α-cristobalite SiO2(101) with 4.9 single silanols per nm², C atom (in C3H9O4Si; bonded to 3 H and Si) of the adsorbed product of the step O-SiHMe(OEt)* + O3 → O-SiMe(OEt)(OOOH)* (earlier: SiHMe(OEt)2 binds at O-H and loses OEt as EtOH), coverage 0.61 per nm²; r2SCAN ΔSCF on r2SCAN+rVV10 geometries (remark: its lab check passed, but had no case like this; the product may have lower forms); C 1s BE (vs. E<sub>vac</sub> of the adsorbate-free surface, one-point calibration to experiment): 290.41 eV
(-111)-oriented monoclinic HfO<sub>2</sub> after surface hydroxylation (2.3 × 10¹⁴ terminal and 2.3 × 10¹⁴ bridging OH groups/cm²), C atom (bonded to O and 2 C; one of 2 alike) of intact adsorbed 2,2,6,6-tetramethyl-3,5-heptanedione (enol), θ = 0.57 nm⁻²; HSE06 ΔSCF on r2SCAN+rVV10 geometries (remark: its lab check passed, but had no case like this; at best metastable, as a reacted form is lower; less sure, as electrons probably drifted into a level that the hole pulls down); C 1s BE (vs. E<sub>vac</sub> of the adsorbate-free surface, one-point calibration to experiment): 292.66 eV